hybrid DFT (HSE06) gives a pair made of an oxygen monovacancy and substitutional magnesium on the hafnium site (VO–MgHf) in ordered Hf0.5Zr0.5O2 (#7) (O site, 2 Hf + 1 Zr neighbours at a mean 2.11 Å, net moment 1 μB at charge -1 and 0 μB at charge -2, metastable form at charge -2) (remark: the host also self-traps holes; such energies were too low in their lab check) a vertical emission energy if radiative (hole capture at charge -2) of 3.82 eV.